Calculated properties

Q: What does r²SCAN+D3(BJ) give for Sc4RhCu2Ga in R-3m?
A: The volume is 17 Å³/atom.